Calculated properties

Q: What does DFT (r2SCAN) give for an O atom (bonded to 1 Ga and 3 Zn; 3.87 Å from the defect) at an O vacancy holding two H (charge 0; as two H on metals; the missing O was bonded to 4 In; nearest metals In at 2.1 Å, In at 2.3 Å, In at 2.3 Å, In at 2.5 Å and Zn at 3.5 Å) in low-density amorphous InGaZnO4 (5.53 g/cm³) (remark: not checked against measurements; a learned potential made the glass; the structure isn't a minimum in HSE06; with the core hole its sign may differ)?
A: The initial-state O 1s core-level shift (CLS) from the mean O binding energy in the defect-free film is 0.05 eV and the O 1s binding energy shift in the initial-state approximation, relative to the same atom without the defect is -0.14 eV.

Task: estimate the DFT (r2SCAN) result for an O atom (neighbours Ga at 1.84 Å (which has 3 O), In at 2.13 Å (6 O), In at 2.15 Å (6 O); 3.07 Å from the defect) at an O vacancy (charge 0; the missing O was bonded to 1 In, 1 Ga and 1 Zn; nearest metals Zn at 1.5 Å, Ga at 1.7 Å, In at 2.1 Å, Ga at 2.9 Å and Zn at 3.5 Å) in amorphous In-Ga-Zn oxide (In:Ga:Zn = 2:1:1) (remark: not checked against measurements; a learned potential made the glass; with the core hole its sign may differ).
Answer: initial-state O 1s core-level shift (CLS) from the mean O binding energy in the defect-free film -0.26 eV and O 1s binding energy shift in the initial-state approximation, relative to the same atom without the defect -0.47 eV

Task: estimate the DFT (r2SCAN) result for an O atom (bonded to 1 In, 1 Ga and 1 Zn; 2.96 Å from the defect) at an O vacancy (charge +2; the missing O was bonded to 1 In and 2 Ga; nearest metals In at 2.2 Å, Ga at 3.0 Å, Ga at 3.0 Å, Zn at 3.1 Å and Ga at 3.4 Å) in amorphous phase of In-Ga-Zn-O with 1:1:2 cation stoichiometry (remark: not checked against measurements; a learned potential made the glass; without the cell's charged background, about 0.2 eV higher per unit of positive charge; with the core hole its sign may differ).
Answer: initial-state O 1s core-level shift (CLS) from the mean O binding energy in the defect-free film 0.11 eV and O 1s binding energy shift in the initial-state approximation, relative to the same atom without the defect 0.13 eV

Q: What does DFT (r2SCAN) give for an O atom (bonded to 2 Ga and 1 Zn; 3.50 Å from the defect) at interstitial H (charge -1; as a hydroxyl; nearest metals Zn at 2.4 Å, Ga at 2.4 Å, Zn at 2.4 Å, Zn at 2.7 Å and Zn at 2.7 Å) in gallium zinc oxide (amorphous, 1 Ga per 2 Zn) (remark: not checked against measurements; a learned potential made the glass; metals trap two of the electrons, and in HSE06 such forms are almost never as stable as charge +1; without the cell's charged background, about 0.2 eV higher per unit of positive charge; with the core hole its sign may differ)?
A: The initial-state O 1s core-level shift (CLS) from the mean O binding energy in the defect-free film is 0.23 eV and the O 1s binding energy shift in the initial-state approximation, relative to the same atom without the defect is -0.05 eV.

Task: estimate the DFT (r2SCAN) result for an O atom (bonded to 1 Ga and 3 Zn; 3.50 Å from the defect) at an O vacancy holding two H (charge +2; as one H on metal and a hydroxyl; the missing O was bonded to 2 Ga and 2 Zn; nearest metals Ga at 1.8 Å, Zn at 2.6 Å, Zn at 2.9 Å, Ga at 3.0 Å and Zn at 3.1 Å) in gallium zinc oxide (amorphous, 1 Ga per 1 Zn) (remark: not checked against measurements; a learned potential made the glass; without the cell's charged background, about 0.2 eV higher per unit of positive charge; with the core hole its sign may differ).
Answer: initial-state O 1s core-level shift (CLS) from the mean O binding energy in the defect-free film 0.41 eV and O 1s binding energy shift in the initial-state approximation, relative to the same atom without the defect 0.04 eV

Q: What does DFT (r2SCAN) give for an O atom (bonded to 2 In and 1 Ga; 3.03 Å from the defect) at interstitial H (charge -1; as a hydroxyl; nearest metals Ga at 2.3 Å, Ga at 2.8 Å, In at 2.9 Å, Zn at 2.9 Å and In at 3.3 Å) in amorphous phase of In-Ga-Zn-O with 2:2:1 cation stoichiometry (remark: not checked against measurements; a learned potential made the glass; metals trap two of the electrons, and in HSE06 such forms are almost never as stable as charge +1; includes a lasting rearrangement of the glass; without the cell's charged background, about 0.2 eV higher per unit of positive charge; with the core hole its sign may differ)?
A: The initial-state O 1s core-level shift (CLS) from the mean O binding energy in the defect-free film is 0.14 eV and the O 1s binding energy shift in the initial-state approximation, relative to the same atom without the defect is -0.12 eV.

Task: estimate the DFT (r2SCAN) result for an O atom (bonded to 3 In; 3.09 Å from the defect) at interstitial H (charge +1; as a hydroxyl; nearest metals In at 2.5 Å, In at 2.6 Å, In at 2.9 Å, In at 3.1 Å and In at 3.3 Å) in amorphous In2O3 (remark: not checked against measurements; a learned potential made the glass; the structure isn't a minimum in HSE06; without the cell's charged background, about 0.2 eV higher per unit of positive charge; with the core hole its sign may differ).
Answer: initial-state O 1s core-level shift (CLS) from the mean O binding energy in the defect-free film -0.31 eV and O 1s binding energy shift in the initial-state approximation, relative to the same atom without the defect 0.01 eV

Q: What does DFT (r2SCAN) give for an O atom (bonded to 2 In and 1 Ga; 2.37 Å from the defect) at interstitial H (charge -1; as H on metal; nearest metals In at 1.8 Å, Ga at 1.8 Å, In at 3.1 Å, Ga at 3.1 Å and In at 3.4 Å) in amorphous In-Ga-Zn oxide (In:Ga:Zn = 3:1:1) (remark: not checked against measurements; a learned potential made the glass; usually not the lowest form at this charge; without the cell's charged background, about 0.2 eV higher per unit of positive charge; with the core hole its sign may differ)?
A: The initial-state O 1s core-level shift (CLS) from the mean O binding energy in the defect-free film is -0.30 eV and the O 1s binding energy shift in the initial-state approximation, relative to the same atom without the defect is -0.24 eV.